Simulation summary

Q: What does PET-MAD-S 1.6 (machine-learned potential) give for hexagonal LaIrZn [P-6m2] (+0.8% uniaxial strain along [1-100]) (remark: without LO-TO splitting)?
A: The highest zone-center phonon is 201 cm-1.

Task: estimate the DFT (PBEsol) result for monoclinic Li2Sc2Se3Te [C2].
Answer: formation energy -1.28 eV/atom

Task: estimate the PET-OMat-S (machine-learned potential) result for tetragonal BeTe [P4_2/mnm] (at 2 GPa).
Answer: mean lattice thermal conductivity at 300 K 23.98 W/(m K), lattice thermal conductivity across the c axis at 300 K 18.71 W/(m K), lattice thermal conductivity along the c axis at 300 K 34.52 W/(m K) and mean lattice thermal conductivity at 300 K with a single isotope of each element 27.71 W/(m K)

Q: What does MS1 give for wurtzite-derived ZnSiN2 (+3.6% shear strain between [001] and [100]) (remark: doubtful: the cell may not be fully relaxed)?
A: The energy relative to the unstrained cell is 4.104 meV/atom.

Task: estimate the r2SCAN meta-GGA result for trigonal CsKHgF6 [P3m1] (on the lattice of CsRbHgF6) (remark: doubtful: the average over energy may be far from the value at the Fermi level itself, and can even change the other way).
Answer: density of states within about 0.2 eV of the Fermi level 1.036 states/eV per atom

Task: estimate the PET-OMat-S (machine-learned potential) result for Ti2Ni2InSb [I-42d].
Answer: formation energy -0.46 eV/atom

Q: What does r2SCAN meta-GGA give for monoclinic PbPtS3Se [C2/m]?
A: The mean distance from the Pb site to its 6 nearest neighbours is 2.707 Å.

Q: What does rVV10 give for Zr3S5Te [P3m1]?
A: The bulk modulus is 36 GPa.